We ran PBEsol on ordered Sn0.5Si0.5O2 [P21, #4] and found that its formation energy is -2.11 eV/atom.
We ran PBE+D3(BJ) on a neutral vacant Se site (site 1 of 4) in ordered W0.75Mo0.25Se2 [P-6m2, #187] (36-atom cell) and found that its calculated widest gap near the Fermi level is 0.692 eV and its calculated gap between filled and empty levels is 0.692 eV.
When a neutral vacant O site (site 4 of 5) in HfO6Pb2Ti [Pmm2, #25] (30-atom cell) is calculated with LDA, the mean outward shift of the defect site's first shell of neighbours is 0.183 Å and the largest shift of a host atom is 0.268 Å.
When TiWN [P3m1] is calculated with PBEsol (remark: doubtful: it includes the strain energy of another functional's geometry), the formation energy is -0.91 eV/atom.
When a neutral vacant N site (site 2 of 2) in beta-Ge3N4 (28-atom cell) is calculated with PBE+D3 (remark: doubtful: the moment doesn't fit the electron count, so bands are partly filled on this k-mesh), the net spin moment of the cell is 0.554 μB and the largest spin moment on one atom is 0.121 μB.
We ran PBEsol on a neutral Ge interstitial in GeSi15 [Cm] (48-atom cell, Si-rich) (remark: doubtful) and found that its formation energy is 0.50 eV.
When a (0001)-oriented surface of hcp La (12.1 Å film) is calculated with PBE, the surface energy is 0.70 J/m2.
We ran SevenNet-l3i5 (machine-learned potential) on As2CsF12K [P-1, #2] and found that its bulk modulus is 14 GPa.
When a (11-20)-oriented surface of CdNSbSi [P3m1, #156] (7.8 Å film) is calculated with LDA, the electron affinity is 4.00 eV.
We ran PBEsol on Cd substituting for Y in YScN2 [C2/m] (1 in 8) and found that its lattice constant a is 10.93 Å, its lattice constant b is 3.294 Å, its lattice constant c is 5.738 Å, its mean distance from the doped site to its 6 nearest neighbours is 2.454 Å and its change in volume per atom is -0.531 %.
We ran LDA on a (11-20)-oriented surface of N2SiZn [P3m1, #156] (7.6 Å film) and found that its ionization potential is 5.34 eV.
We ran PBE on B19 IrMo [Pmma, #51] and found that its density of states within about 0.2 eV of the Fermi level is 0.697 states/eV per atom and its mean Fermi velocity is 5.560 10⁵ m/s.
We ran PBEsol on F substituting for O in Na2MoO4 [I41/amd] (1 in 16) and found that its calculated widest gap near the Fermi level is 3.274 eV and its calculated gap between filled and empty levels is 0.470 eV. In the lab, undoped Na2MoO4 (Fd-3m) shows an optical gap of 4.57 eV (absorption edge from [F(R)hv]^2 plot, UV-Vis diffuse reflectance).
When the (110) surface of MoSi2-type Hf2Cu [I4/mmm] (11.0 Å film) is calculated with r2SCAN+rVV10 (remark: doubtful: it includes the strain energy of another functional's geometry), the surface energy is 2.32 J/m2.
We ran PBE on a (100)-oriented surface of GeNiPtSi [P21, #4] (9.7 Å film) and found that its work function is 4.66 eV.
When rock-salt SeSr [Fm-3m, #225] is calculated with r2SCAN+D3(BJ), the electron effective mass is 0.39 m_e.
When N2VZr [P-3m1, #164] (under -4.5% of biaxial strain in the (0001) plane (on the ordered crystal's own axes)) is calculated with PBEsol, the lattice constant a is 2.804 Å and the lattice constant c is 5.671 Å.
We ran PBEsol on a Zn dopant on a B site (site 2 of 3) in As3B3GaSb [Pmm2, #25] (1 in 12) and found that its lattice constant a is 3.641 Å, its lattice constant b is 3.567 Å, its lattice constant c is 10.56 Å, its mean distance from the doped site to its 4 nearest neighbours is 2.430 Å and its change in volume per atom is 2.348 %.
We ran HSE06@PBE on neutral interstitial Zn in ordered Cd0.5Zn0.5S [P3m1, #156] (36-atom cell) and found that its calculated gap between filled and empty levels is 1.423 eV.
We ran PET-OMAD-S (machine-learned potential) on an Al dopant on a Ge site in GeSb2Te4 [R-3m, #166] (1 in 4) (remark: doubtful) and found that its substitution energy is -0.70 eV.
When a (110)-oriented surface of CoTi [Pm-3m, #221] (4.1 Å film) is calculated with r2SCAN (remark: doubtful), the work function is 4.15 eV.
We ran LDA on a sheet of orthorhombic PdS2 [Pbca] (4 layers) and found that its electron affinity is 4.93 eV.
When a (110)-oriented surface of CoFe2Mn2 [C2/m, #12] (11.1 Å film) is calculated with optB86b-vdW, the magnetic moment is 1.75 μB/atom.
We ran vdW-DF-C09 on a (110)-oriented surface of zinc-blende GaP [F-43m, #216] (9.6 Å film) (remark: doubtful: it includes the strain energy of another functional's geometry) and found that its surface energy is 1.04 J/m2. As measured, it has a surface energy of 1.9 J/m² (zinc-blende, (110) face).
We ran LDA on AsClGe3S2Sn [Pm, #6] and found that its hole mass (harmonic mean over directions) is 0.676 m_e.
We ran MS2 on Nb2S5Se3W2 [Pm, #6] (remark: doubtful: the average over energy may be far from the value at the Fermi level itself, and can even change the other way) and found that its density of states within about 0.4 eV of the Fermi level is 0.349 states/eV per atom.
We ran HSE06@PBE on cubic Rb2S and found that its calculated widest gap near the Fermi level is 2.873 eV and its calculated gap between filled and empty levels is 2.873 eV.
We ran r2SCAN+rVV10 on Al2GaIn2P5 [R3m, #160] (remark: doubtful) and found that its electron effective mass is 0.16 m_e.
We ran PBEsol on a neutral interstitial O atom in C5Ta4Zr [C2/m, #12] (30-atom cell, from the pure elements) and found that its formation energy is 1.56 eV.
We ran vdW-DF2 on an atomically thin sheet of tungstenite (S2W) [P63/mmc, #194] (3 layers) and found that its electron effective mass is 0.35 m_e.
We ran PBE+D3 on CsKH2F4 [I422] and found that its electron effective mass is 0.54 m_e.
We ran MS2 on In substituting for Cr in Sr3CrN3 [P63/m] (1 in 4) and found that its density of states within about 0.4 eV of the Fermi level is 0.153 states/eV per atom, its spin polarisation near the Fermi level is 20.91 %, its net spin moment of the cell is 1.001 μB and its largest spin moment on one atom is 0.076 μB.